α-cristobalite SiO2(101) with 4.9 single silanols per nm², C atom (in C11H13Hf; bonded to H, 2 C and Hf; one of 10 alike) of the adsorbed product of the step O-H* + HfCp2Me2 → O-Hf(C5H5)2Me* + CH4, coverage 0.61 per nm²; r2SCAN+rVV10 (remark: the product may have lower forms); C–H bond length: 1.08 Å; internuclear distance of the carbon-carbon bond: 1.41 Å; C–Hf bond length: 2.52 Å; vertical distance above the highest heavy atom of the adsorbate-free surface: 1.7 Å